DFT results

| Formula | Symmetry | Functional | Lattice constant a [Å] | Lattice parameter b [Å] | c [Å] |
|---|---|---|---|---|---|
| Be2Si2As3P | Pm | GGA-PBEsol | 6.409 | 3.727 | 6.450 |